Relaxed structures from a DFT study of the step MoO2Cl2 → MoO2Cl* + Cl* on bare β-Ga2O3(010)

They can include metastable forms, forms that only their symmetry keeps from distorting, and reference structures, such as a clean host or a free molecule. Many lattices were held, and may come from another functional. Learned potentials proposed many of the starting structures, and made any amorphous part.

A slab (2 Cl, 48 Ga, 1 Mo and 74 O atoms), relaxed in r2SCAN+rVV10 with the first 40 atoms held:
125
Lattice="11.595 0 0 -2.9132 11.8541 0 0 0 21" pbc="T T F"
O 4.134 3.983 4.75
O 9.931 3.983 4.75
O 1.456 0.069 4.764
O 7.253 0.069 4.764
O 1.499 3.641 4.786
O 7.296 3.641 4.786
O -1.263 7.878 4.751
O 4.535 7.878 4.751
O 1.372 8.219 4.785
O 7.17 8.219 4.785
O 1.416 11.791 4.764
O 7.213 11.791 4.764
Ga -0.049 4.481 5.116
Ga 5.748 4.481 5.116
Ga 2.92 7.38 5.116
Ga 8.718 7.38 5.116
Ga 1.415 1.8 5.154
Ga 7.212 1.8 5.154
Ga 1.456 10.06 5.154
Ga 7.253 10.06 5.154
Ga 4.34 0.983 6.238
Ga 10.137 0.983 6.238
Ga 3.006 4.064 6.22
Ga 8.803 4.064 6.22
Ga -0.135 7.796 6.221
Ga 5.663 7.796 6.221
Ga -1.469 10.877 6.238
Ga 4.329 10.877 6.238
O 0.099 5.854 6.324
O 5.896 5.854 6.324
O 2.772 6.006 6.324
O 8.57 6.006 6.324
O 2.818 2.07 6.434
O 8.616 2.07 6.434
O 0.053 9.79 6.434
O 5.85 9.79 6.434
O 0.068 2.008 6.473
O 5.866 2.008 6.473
O 2.803 9.852 6.472
O 8.6 9.852 6.472
O 7.372 3.883 7.846
O 4.183 4.07 7.792
O 9.989 4.063 7.807
O -1.327 7.824 7.802
O 4.469 7.793 7.798
O 4.294 0.016 7.872
O 10.09 0.024 7.868
O 1.545 3.852 7.896
Ga 0.008 4.92 7.95
Ga 5.812 4.912 7.94
Ga 2.854 6.945 7.947
Ga 8.648 6.961 7.936
O 1.294 7.995 7.894
O 7.092 7.99 7.865
O -1.419 11.803 7.908
O 4.379 11.837 7.868
Ga 1.305 1.858 8.018
Ga 7.131 1.894 7.981
Ga 1.542 9.967 7.951
Ga 7.35 9.969 8.004
Ga 3 4.011 9.272
Ga 8.785 4.038 9.291
Ga -0.173 7.845 9.299
Ga 5.649 7.824 9.295
Ga 4.311 1.02 9.421
Ga 10.079 1.007 9.424
O 5.913 1.904 9.448
O 2.748 2.049 9.433
O 8.531 2.052 9.421
O 2.749 5.916 9.447
O 5.822 5.921 9.449
O 8.665 5.962 9.449
O 5.911 9.789 9.43
O 2.803 9.941 9.421
Ga 4.398 10.868 9.426
O 0.119 1.831 9.538
O 0.048 5.954 9.458
O 0.144 9.812 9.472
O 8.534 9.97 9.503
Ga -1.453 10.841 9.507
O 7.32 3.94 10.778
O 10.044 3.942 10.792
O 4.18 3.986 10.782
O 4.372 7.869 10.787
O 1.41 3.807 10.95
O -1.341 7.931 10.858
O 7.143 7.957 10.856
Ga 1.632 9.986 10.862
O 4.292 0.017 11.034
O 9.89 0.001 10.99
Ga 7.047 1.966 11.039
Ga -0.05 4.958 11.044
O 1.399 8.067 10.995
O 4.299 11.817 11.05
Ga 1.296 1.871 11.089
Ga 5.75 4.922 11.057
Ga 2.87 6.85 11.065
Ga 8.691 6.929 11.06
Ga 7.345 9.915 11.074
O -1.283 11.829 11.079
Ga 8.702 4.18 12.106
Ga 5.702 7.671 12.122
Ga 2.893 4.096 12.154
Ga -0.069 7.653 12.195
Ga 4.337 1.334 12.435
O 5.828 2.27 12.374
O 8.56 2.375 12.437
Ga 9.849 1.12 12.479
O 2.741 2.261 12.5
O 5.77 5.948 12.55
O 8.686 5.901 12.55
O 5.775 9.473 12.458
O 8.498 9.93 12.504
Ga 4.474 10.72 12.518
O 2.829 5.836 12.563
O -0.001 5.926 12.57
O 0.057 1.329 12.683
O 2.715 10.011 12.69
Ga -2.139 11.395 12.692
O 0.172 9.32 12.981
O 4.514 0.265 13.992
Mo 1.31 10.362 13.983
Cl 8.505 0.024 14.14
Cl -1.052 11.307 14.677
O 1.779 9.708 15.448

A slab (2 Cl, 48 Ga, 1 Mo and 74 O atoms), relaxed in rev-vdW-DF2 with the first 40 atoms held:
125
Lattice="11.595 0 0 -2.9132 11.8541 0 0 0 21" pbc="T T F"
O 4.134 3.983 4.75
O 9.931 3.983 4.75
O 1.456 0.069 4.764
O 7.253 0.069 4.764
O 1.499 3.641 4.786
O 7.296 3.641 4.786
O -1.263 7.878 4.751
O 4.535 7.878 4.751
O 1.372 8.219 4.785
O 7.17 8.219 4.785
O 1.416 11.791 4.764
O 7.213 11.791 4.764
Ga -0.049 4.481 5.116
Ga 5.748 4.481 5.116
Ga 2.92 7.38 5.116
Ga 8.718 7.38 5.116
Ga 1.415 1.8 5.154
Ga 7.212 1.8 5.154
Ga 1.456 10.06 5.154
Ga 7.253 10.06 5.154
Ga 4.34 0.983 6.238
Ga 10.137 0.983 6.238
Ga 3.006 4.064 6.22
Ga 8.803 4.064 6.22
Ga -0.135 7.796 6.221
Ga 5.663 7.796 6.221
Ga -1.469 10.877 6.238
Ga 4.329 10.877 6.238
O 0.099 5.854 6.324
O 5.896 5.854 6.324
O 2.772 6.006 6.324
O 8.57 6.006 6.324
O 2.818 2.07 6.434
O 8.616 2.07 6.434
O 0.053 9.79 6.434
O 5.85 9.79 6.434
O 0.068 2.008 6.473
O 5.866 2.008 6.473
O 2.803 9.852 6.472
O 8.6 9.852 6.472
O 4.178 4.063 7.819
O 9.984 4.054 7.834
O -1.325 7.831 7.828
O 4.472 7.798 7.824
O 4.298 0.024 7.897
O 10.094 0.03 7.895
O 1.543 3.851 7.924
O 7.367 3.882 7.876
O 1.294 7.998 7.918
O 7.093 7.992 7.889
O -1.418 11.8 7.932
O 4.376 11.835 7.893
Ga 1.295 1.858 8.047
Ga 7.114 1.895 8.017
Ga 0 4.927 7.973
Ga 5.803 4.923 7.964
Ga 2.856 6.938 7.971
Ga 8.65 6.95 7.958
Ga 1.555 9.973 7.979
Ga 7.369 9.973 8.034
Ga 3.003 4.011 9.321
Ga 8.787 4.035 9.339
Ga 5.644 7.83 9.342
Ga -0.177 7.853 9.346
Ga 4.312 1.015 9.467
Ga 10.08 1 9.475
O 5.911 1.915 9.506
O 2.743 2.043 9.482
O 8.524 2.045 9.473
O 2.753 5.925 9.495
O 5.82 5.919 9.494
O 0.05 5.953 9.501
O 8.668 5.965 9.493
O 0.153 9.819 9.516
O 5.923 9.795 9.476
O 2.814 9.928 9.463
Ga 4.406 10.878 9.472
O 0.121 1.835 9.589
O 8.546 9.958 9.552
Ga -1.448 10.855 9.555
O 4.183 3.973 10.849
O 7.334 3.941 10.852
O 10.051 3.927 10.854
O -1.336 7.941 10.928
O 4.374 7.891 10.859
O 7.136 7.956 10.921
Ga 1.654 9.99 10.924
O 1.428 3.809 11.01
O 4.301 0.023 11.101
O 9.902 0.003 11.066
Ga 7.048 1.963 11.117
Ga 5.753 4.922 11.12
Ga -0.044 4.959 11.103
Ga 2.874 6.853 11.131
Ga 8.692 6.929 11.12
O 1.391 8.074 11.077
Ga 7.37 9.913 11.148
O 4.298 11.804 11.123
Ga 1.306 1.866 11.157
O -1.277 11.82 11.158
Ga 2.903 4.104 12.246
Ga 8.724 4.189 12.197
Ga 5.696 7.663 12.217
Ga -0.08 7.637 12.294
Ga 4.348 1.333 12.532
O 5.845 2.277 12.477
O 8.567 2.38 12.547
Ga 9.864 1.12 12.577
O 2.743 2.265 12.607
O 5.774 5.93 12.64
O 8.696 5.921 12.639
O 5.796 9.465 12.581
O 8.52 9.901 12.596
Ga 4.478 10.708 12.611
O 0.004 5.897 12.659
O 2.838 5.854 12.654
O 0.078 1.327 12.798
O 2.707 9.994 12.788
Ga -2.12 11.377 12.802
O 0.16 9.271 13.152
O 4.516 0.255 14.098
Mo 1.317 10.338 14.111
Cl 8.496 0.027 14.252
Cl -1.047 11.296 14.814
O 1.826 9.7 15.585

A slab (2 Cl, 48 Ga, 1 Mo and 74 O atoms), relaxed in PBEsol with the first 40 atoms held:
125
Lattice="11.595 0 0 -2.9132 11.8541 0 0 0 21" pbc="T T F"
O 4.134 3.983 4.75
O 9.931 3.983 4.75
O 1.456 0.069 4.764
O 7.253 0.069 4.764
O 1.499 3.641 4.786
O 7.296 3.641 4.786
O -1.263 7.878 4.751
O 4.535 7.878 4.751
O 1.372 8.219 4.785
O 7.17 8.219 4.785
O 1.416 11.791 4.764
O 7.213 11.791 4.764
Ga -0.049 4.481 5.116
Ga 5.748 4.481 5.116
Ga 2.92 7.38 5.116
Ga 8.718 7.38 5.116
Ga 1.415 1.8 5.154
Ga 7.212 1.8 5.154
Ga 1.456 10.06 5.154
Ga 7.253 10.06 5.154
Ga 4.34 0.983 6.238
Ga 10.137 0.983 6.238
Ga 3.006 4.064 6.22
Ga 8.803 4.064 6.22
Ga -0.135 7.796 6.221
Ga 5.663 7.796 6.221
Ga -1.469 10.877 6.238
Ga 4.329 10.877 6.238
O 0.099 5.854 6.324
O 5.896 5.854 6.324
O 2.772 6.006 6.324
O 8.57 6.006 6.324
O 2.818 2.07 6.434
O 8.616 2.07 6.434
O 0.053 9.79 6.434
O 5.85 9.79 6.434
O 0.068 2.008 6.473
O 5.866 2.008 6.473
O 2.803 9.852 6.472
O 8.6 9.852 6.472
O 4.181 4.069 7.797
O 9.982 4.066 7.814
O -1.326 7.822 7.81
O 4.471 7.789 7.804
O 4.293 0.022 7.88
O 10.092 0.029 7.876
O 1.541 3.85 7.903
O 7.363 3.878 7.857
Ga 5.805 4.919 7.945
Ga 8.649 6.954 7.94
O 1.297 8.002 7.902
O 7.096 7.995 7.872
O -1.416 11.799 7.916
O 4.382 11.833 7.877
Ga 1.301 1.855 8.028
Ga 7.119 1.89 7.999
Ga 0.002 4.923 7.955
Ga 2.854 6.942 7.952
Ga 1.551 9.976 7.963
Ga 7.365 9.976 8.016
Ga 3.004 4.012 9.281
Ga 8.782 4.039 9.303
Ga -0.177 7.849 9.312
Ga 5.646 7.824 9.305
Ga 4.311 1.015 9.436
Ga 10.08 1.007 9.438
O 2.749 2.049 9.447
O 8.53 2.053 9.438
O 5.916 9.788 9.448
O 2.81 9.945 9.435
Ga 4.407 10.876 9.444
O 5.916 1.893 9.475
O 2.75 5.919 9.458
O 5.826 5.919 9.46
O 0.053 5.955 9.467
O 8.661 5.964 9.461
O 0.146 9.813 9.492
O 8.542 9.97 9.521
Ga -1.45 10.852 9.525
O 0.122 1.827 9.552
O 7.318 3.933 10.809
O 10.05 3.937 10.803
O 4.187 3.979 10.797
O 4.373 7.875 10.805
O -1.336 7.928 10.884
O 7.151 7.959 10.885
Ga 1.653 9.991 10.885
O 9.89 0.003 11.007
O 1.409 3.805 10.966
O 1.412 8.074 11.029
O 4.289 0.019 11.053
Ga 1.299 1.869 11.11
Ga 7.04 1.959 11.079
Ga 5.751 4.928 11.077
Ga -0.049 4.965 11.059
Ga 2.879 6.841 11.084
Ga 8.695 6.919 11.081
Ga 7.36 9.915 11.099
O -1.282 11.829 11.107
O 4.3 11.803 11.079
Ga 8.718 4.179 12.125
Ga 5.699 7.663 12.144
Ga 2.894 4.098 12.167
Ga -0.06 7.639 12.22
O 5.832 2.26 12.419
Ga 9.85 1.116 12.502
Ga 4.333 1.334 12.463
O 2.74 2.27 12.534
O 8.567 2.381 12.484
O 5.779 9.453 12.521
O 8.49 9.931 12.544
Ga 4.479 10.701 12.547
O 2.835 5.834 12.587
O 0.007 5.912 12.596
O 5.772 5.943 12.577
O 8.693 5.897 12.577
O 0.058 1.327 12.726
O 2.708 10.02 12.736
Ga -2.144 11.394 12.724
O 0.179 9.267 13.067
O 4.482 0.271 14.022
Mo 1.299 10.359 14.027
Cl 8.517 0.02 14.16
Cl -1.051 11.275 14.708
O 1.786 9.739 15.505
